Simulation summary

| compound | space group | system | theory | remark | result |
|---|---|---|---|---|---|
| fragmentation Ta(NH)Br₅(a) → TaBr₅(a) + NH(a) on (10-11)-oriented ε-TaN with nitrogen termination | - | - | optB88-vdW//rev-vdW-DF2 | the same calculation in rev-vdW-DF2 missed its lab check; only an estimate, as no saddle converged; a reactant or product has no intact minimum; further bonds break past the saddle | activation energy (E_a) relative to the adsorbed reactant state 0.57 eV |
| amorphous SiO₂ surface bearing 4.1 OH groups per nm² | - | tris(acetylacetonato)ruthenium adsorbed on a full inhibitor layer of bis(dimethylamino)dimethylsilane (bound by SiMe2(NMe2)2 + H* → SiC4H12N* + C2H7N; 2.1 per nm²), less one molecule per cell,, slab cell with a surface area of 1.45 nm² | rev-vdW-DF2//r2SCAN+rVV10 | not checked against measurements; one patch of a glass that a learned potential made; the reference layer relaxed to a lower form; the slab has a lower form | ΔE_ads for the molecularly adsorbed state (negative = stable) -1.09 eV |
| Ru substituting for Rh at the Σ3 (112)[1-10] symmetric tilt grain boundary in CsCl-type RhAl | - | substituting for Rh 1.4 Å from the boundary plane, one solute atom per 0.87 nm² | DFT-r2SCAN | not checked against measurements | segregation energy from substitutional solution in the RhAl bulk (negative when the solute is bound) 0.34 eV |
| bare anatase TiO2(101) | - | ordered monolayer of the carboxylic acid C11H5F17O2 (R-COOH → RCOO* + H*, R = 1H,1H,2H,2H-perfluorodecyl, H* on a surface anion) | BEEF-vdW on rev-vdW-DF2 geometries | not checked against measurements; a small difference, which magnifies errors | differential reaction energy per molecule from 2.07 to 2.58 molecules/nm² (negative = favorable) -1.9 eV; differential reaction energy per molecule from 2.58 to 3.45 molecules/nm² (negative = favorable) -1.9 eV |
| amorphous In-Ga-Zn oxide (In:Ga:Zn = 2:1:1) | - | O atom (bonded to 2 In, 1 Ga and 1 Zn; 3.27 Å from the defect) at an O vacancy (charge 0; the missing O was bonded to 2 In, 1 Ga and 1 Zn; nearest metals Zn at 1.4 Å, In at 2.3 Å, In at 2.4 Å, Ga at 2.4 Å and Zn at 3.5 Å) | LAK on r2SCAN geometries | such values missed their lab check; a learned potential made the glass; it may ionize in a larger cell | C_Q (e²qQ/h) of ¹⁷O 4.04 MHz |
| cubic Al₂Y | Fd-3m | randomly distributed Y vacancies, Y-site fraction 18%, overall site fraction 5.9/100 | r2SCAN on PBEsol geometries | - | DOS at E_F 0.46 states/(eV atom) |
| amorphous indium gallium zinc oxide with an atomic ratio of In:Ga:Zn = 1:3:6 | - | O atom (neighbours Zn at 2.09 Å (which has 4 O), Ga at 2.12 Å (4 O), In at 2.16 Å (5 O), Zn at 2.32 Å (5 O); 2.39 Å from the defect) at an O vacancy (charge +1; the missing O was bonded to 2 Ga and 1 Zn; nearest metals Ga at 1.5 Å, Ga at 1.6 Å, Zn at 3.0 Å, Zn at 3.1 Å and Zn at 3.5 Å) | LAK on r2SCAN geometries | a learned potential made the glass; this form is never the stable one in HSE06 | s-like net spin within the atom's PAW radius 0.011 electrons; p contribution to the atom's net spin in its projector augmented-wave (PAW) sphere 0.084 electrons |
| NiAl(110), terrace coverage 1.1 F/nm² | - | etch step *AlF2 + *F → AlF3(g) (the Al is an adatom, and takes F from the terrace), A = 0.92 nm² per surface cell | RPBE//r2SCAN+rVV10 | not checked against measurements; another form of the site takes a further ligand with no barrier | energy change of reaction through to fully separated products 0.48 eV; E_rxn to the adsorbed product state -0.18 eV; reaction energy to the most stable adsorbed product state found -0.67 eV |
| rocksalt-structured MgO/CaO superlattice with (110) interfaces | - | 2:2 cation layers per repeat, no external stress | DFT-PBEsol | not checked against measurements | energy relative to 0.5 rock-salt MgO + 0.5 rock-salt CaO 161.1 meV per formula unit |
| a-InZnO (In:Zn = 5:1) | - | quenched sample no. 2, free of defects | r2SCAN ΔSCF | such values missed their lab check; a learned potential made the glass | mean O 1s − In 3d core-level binding energy difference minus that of crystalline In₂O₃ -0.16 eV; mean O 1s − Zn 2p core-level binding energy difference minus that of crystalline ZnO -0.41 eV |
| Al- and Ta-codoped o-ZrO₂ (Pca2₁), Al at 3.12% and Ta at 3.12% of the cation sublattice | - | zero stress, one Zr₃₀AlTaO₆₄ SQS supercell, coherent switching, oxygen moving across the cation planes, Pbcm pathway | DFT-r2SCAN | not checked against measurements | energy barrier for polarization reversal 141.5 meV per formula unit; energy of the switched state relative to the initial state, with the dopant sites unchanged -2.1 meV per formula unit; c-axis spontaneous polarization, half the polarization change on switching 71.8 μC/cm² |
| the C54 TiSi2(001) / about 5 Å of melt-quenched TiN / C54 TiSi2(001) junction | - | the lowest in energy of 3 small samples, listed from the bottom up, close-packed rows parallel, with a the shortest axis and c the longest | PBEsol + Landauer transport | the same calculation in r2SCAN missed its lab check on sharp joins of pure metals; a learned potential made the glass; the film has reacted with the leads | RA product 4.02 fΩ m²; mean electron reflection probability 68.4 %; Landauer conductance divided by cross-sectional area 0.1699 ×10¹⁵ S/m² |
| o-hafnium dioxide | Pca2₁ | Br interstitial defect, most stable configuration on the diffusion path | DFT-HSE06 | a rival form or path lies close; not checked against measurements | ΔV_rel (q = +1, E_F = E_V) 19.7 Å³; relaxation volume for q = +1, E_F at the CBM 21.1 Å³ |
| a-Al₂O₃ | - | reaction Al-O + H2O → Al-OH + H-O of one molecule with one Al-O bond, at the product geometry, for one 1.95 Å bond chosen as representative, which had 5 O around the attacked Al and 3 Al around the leaving O, at 98° and 121° to the bond | r2SCAN+rVV10 | a learned potential made the glass; other bonds change too | net Bader charge of the aluminum atom under attack 2.51 e; AIM charge on the departing oxygen atom -1.50 e; Bader effective charge of the O atom originating from the molecule -1.55 e; partial charge (Bader) on the transferred H 0.62 e |
| an O vacancy with added H near the interface of amorphous HfO2 on amorphous InGa3Zn2O8 | - | 5.8 Å into the amorphous HfO2 from interface 1 | DFT-r2SCAN | one site in one model; the passivant doesn't stay bonded at the defect; this method missed its lab check | relaxed O-H bond length, charge +3 0.970 Å; ω_e of the O-H stretch, charge state +3 3670 cm-1; anharmonic O–H stretching frequency, charge state +3 3485 cm-1; harmonic O-D stretching-mode wavenumber in the +3 charge state 2672 cm-1; anharmonic ν(O-D), q = +3 2573 cm-1 |
| (33-61)/(33-61) symmetric tilt interface with common [1-100] axis between two grains of hcp Ru | - | - | DFT-r2SCAN | may depend on the cell's size | distance from the center of the largest interstitial hole to the nearest nucleus 2.27 Å |